Task: estimate the ωB97X-D3(BJ) result for gaseous W(CO)5(py)⁺ (doublet, cation of: pentacarbonyl(pyridine)tungsten).
Answer: highest Hirshfeld spin density on any one CO ligand 0.14 and stockholder spin population of the pyridine ligand 0.05